Calculated properties

* NH2 adsorbed on Mo(110), with half a layer of O in threefold hollows (2×1), coverage 0.89 per nm², intact: vdW-DF2 (remark: not checked against measurements) E$_{ads}$ (negative for stable adsorption) -3.00 eV
* SF4 adsorbed on bare NiSi(010), in the setting Pnma, whose b is the shortest axis, coverage 0.89 per nm², intact: rev-vdW-DF2 (remark: not checked against measurements; the thin slab distorts; the surface is metastable, as it has a lower form; at best metastable, as a reacted form is lower in r2SCAN+rVV10) E$_{ads}$ (negative for stable adsorption) -1.10 eV
* Rh(acac)(cod) adsorbed on Rh(111) precovered with 5.1 H per nm², 1.57 nm² cell, acac: acetylacetonate, cod: 1,5-cyclooctadiene: optB88-vdW//rev-vdW-DF2 (remark: the same calculation in rev-vdW-DF2 missed its lab check on clean surfaces) adsorption energy (negative values indicate binding) -2.66 eV, adsorption energy difference from the bare surface (positive if weaker) 0.09 eV
* SiCl(CH$_3$)$_3$/Ni(111) adsorption system: optB88-vdW//rev-vdW-DF2 (remark: the same calculation in rev-vdW-DF2 missed its lab check) adsorption energy (negative values indicate binding) -0.68 eV, formation energy w.r.t. CH$_4$(g) + SiH$_4$(g) + HCl(g) + H$_2$(g) -1.06 eV